DFT results

## Ba₃Fe₂O₈ in #5
r2SCAN results
calculated minimum direct energy gap: 0.50 eV

## CsGeCl₃ in #36
HSEsol results
calculated minimum direct energy gap: 4.77 eV
crystallographic density D_x: 3.04 g/cc
energy above the convex hull of competing phases: 30 meV atom⁻¹
experiment: CsGeCl3 (hexagonal): density = 3.15 g/cm³ (298 K)

## As4O6 in R3c
HSE06+D3 results
calculated minimum direct energy gap: 4.64 eV
crystallographic density D_x: 3.84 g/cc
energy above the convex hull of competing phases: 49 meV atom⁻¹
experiment: As4O6 (arsenolite, Fd-3m): density = 3.86 g/cm³ (298 K); As4O6 (monoclinic, P21/c): band gap = 4.0 eV

## Na₂AgPO₄ in #82
HSE06 results
calculated minimum direct energy gap: 4.23 eV

## Li4MnFe3O8 in P-1
r2SCAN+U results
calculated minimum direct energy gap: 1.70 eV

## Mg2PdN2 in Cmc21
HSEsol results
calculated minimum direct energy gap: 2.86 eV
crystallographic density D_x: 5.55 g/cc
energy above the convex hull of competing phases: 241 meV atom⁻¹

## CsFeO₂ in #19
r2SCAN results
calculated minimum direct energy gap: 2.90 eV

## Rb₄OCl₂ in #139
HSE06 results
calculated minimum direct energy gap: 1.69 eV